Simulation summary

Formula & Symmetry & System & Method & Remark & Result \\
\hline
abstraction reaction ZrF4 + CH3 → ZrF3 + CH3F in the gas phase & - & - & ωB97M-V//ωB97X-D3(BJ) & this method missed its lab check on activation energies & doublet TS enthalpy relative to isolated reactants (T = 298 K) 201.2 kJ mol⁻¹ \\
HBr-covered InP(110) (0.7 HBr/nm², initially bare) & - & 1.47 nm² cell & r2SCAN+rVV10 & this method missed its lab check on level shifts & shift of the vacuum level from the unmodified surface, relative to the potential deep in the slab 0.29 eV \\
wurtzite AlN with 4.17% In and 4.17% La on the cation sublattice & - & stress-free, one quasi-random Al44In2La2N48 cell, single domain & DFT-HSE06 & not checked against measurements & second-order elastic constant C11 358 GPa; second-order elastic constant C12 137 GPa; second-order elastic constant C13 110 GPa; second-order elastic constant C33 353 GPa; second-order elastic constant C44 105 GPa \\
gas-phase reaction BCl2(OSiH3) → BCl(OSiH3) + Cl & - & - & a collision-limit estimate on r2SCAN-D4//PBE0-D3(BJ) & not checked against measurements & log10 of the upper-bound first-order rate constant (s⁻¹) in the high-pressure limit at 200 °C -36.5; log10 of the upper-bound first-order rate constant (s⁻¹) in the high-pressure limit at 300 °C -27.2; log10 of the upper-bound first-order rate constant (s⁻¹) in the high-pressure limit at 400 °C -20.6 \\
(2×2)-O/Ru(0001) (0.25 ML, hcp hollow) & - & N atom (bonded to 2 C and Mo, and to Ru of the surface; one of 2 alike) of intact adsorbed Mo(NMe2)4, coverage 0.99 per nm² & r2SCAN on r2SCAN+rVV10 geometries & partly dissociated, with a bond stretched by over 18% & Bader effective charge of nitrogen in the ground state -1.12 e; Bader atomic charge q(N) in the core-hole final state, hole charge counted -1.14 e; Bader electron gain ΔN of the adsorbate in response to core ionization (overestimates the transferred charge) 0.72; spread of initial-state N 1s binding-energy shifts over like sites (maximum minus minimum) 0.13 eV \\
YPb3 & Pm-3m & r2SCAN structure & HSE06 + Boltzmann transport with a constant mean free path & the same calculation in r2SCAN missed its lab check & apparent Hall density at T = 295 K based on the magnitude of the average RH 2.99 ×10²² cm⁻³; μH/λ at 295 K (mean free path λ in nm) 2.08 cm² V⁻¹ s⁻¹ \\
dissociation of adsorbed CH2NH2 into adsorbed CHNH2 and an adsorbed H atom on Al-terminated γ-TiAl(110) & - & - & harmonic transition-state theory on r2SCAN+rVV10//rev-vdW-DF2 & the same calculation in rev-vdW-DF2 missed its lab check on barriers; the slab's lower magnetic state isn't used & log10 of the forward rate constant in s⁻¹ at 200 °C 4.1; log10 of the forward rate constant in s⁻¹ at 300 °C 5.6; log10 of the forward rate constant in s⁻¹ at 400 °C 6.7; log10 of the site-normalized backward rate constant in s⁻¹ at unit coverages, 300 °C 3.0 \\
InGaZnO4 in a low-density amorphous state at 5.53 g/cm³ & - & O atom (neighbours Zn at 1.91 Å (which has 4 O), Zn at 1.91 Å (4 O), In at 2.06 Å (4 O); H at 2.27 Å; 2.27 Å from the defect) at interstitial H (charge 0; as H on metal; nearest metals Zn at 1.7 Å, In at 2.4 Å, Zn at 2.7 Å, Zn at 3.0 Å and Zn at 3.8 Å) & DFT-r2SCAN & a learned potential made the glass; the structure isn't a minimum in HSE06; this form is never the stable one in HSE06 & atomic s spin population ρs in the PAW sphere 0.006 electrons; atomic p spin population (PAW sphere) 0.096 electrons \\